Crystal; Space group; System; Functional; Defect formation energy of the ionised donor at the conduction band edge [eV]
K₂SnO₂; P1̄, #2; substitutional fluorine impurity at the oxygen site; derived from HSE06, and from the study of a defect (r2SCAN, against HSE06's band edges, with one trapped carrier's self-interaction removed); 2.15
Ag12Ti5SnS18; P1; Cl on S's site; derived from HSE06, and from the study of a defect (r2SCAN+rVV10, against HSE06's band edges, with one trapped carrier's self-interaction removed); 0.73